Computed values

Within HSE06, monoclinic Gd2O7Si2(010) (P2_1/c, no. 14) (11.0-Å-thick slab) is found to have an ionization potential of 7.14 eV.
Within r2SCAN+D3(BJ), an ultrathin sheet of rhombohedral ordered Hf0.75Zr0.25S2 (R-3m, no. 166) (1 ML) is found to have an ionization potential of 6.72 eV.